Simulation summary

GGA-PBEsol gives Cs2CuAuCl6 [#139] (remark: without LO-TO splitting) a highest optical phonon frequency at Γ of 374 cm⁻¹.